DFT (PBE) run on layered hexagonal AlN, (101̄0) slab, 14.3 Å thick film finished: IP = 4.56 eV [observed: AlN (P63mc): ionisation energy = 9.5 eV (air-exposed epitaxial film, unchanged after sputter and anneal, synchrotron ARUPS)]
PET-OMat-S (machine-learned potential) run on CsCl-type MgAu, Zn replacing Au (ZnAu), 1 out of 16 finished: substitution energy E_sub = 0.96 eV
PET-MAD-S 1.6 (machine-learned potential) run on N4 Nb2 Ti1 Zr1 in C2/m, No. 12 finished: lowest q = 0 optical phonon frequency ν_opt (minus sign if imaginary) = 59.25 cm^-1
DFT (PBE) run on WGeSi in C2/m finished: N(E) within ~0.4 eV of EF = 0.190 states/eV per atom
DFT (PBE) run on Nb1 P1 in I4₁md, No. 109, (110) slab, 5.9 Å thick film finished: E_vac − EF = 3.79 eV
DFT (PBE) run on Br6 Cs1 Pb2 Tl1 in Pmn2₁, No. 31 (remark: doubtful: the cell and its end members may not have kept one structure) finished: ΔH_mix relative to CsPbBr₃ (Pnma) and TlPbBr₃ (Pnma) = 3.370 meV/atom
DFT (PBE) run on Zr2TiPtSi4 in Pm finished: formation energy per atom = -0.68 eV atom⁻¹
PET-OMat-S+D3(BJ) (machine-learned potential) run on α-Bi₂Se₃, 2D sheet, 1-layer finished: cleaving energy = 0.36 J m-2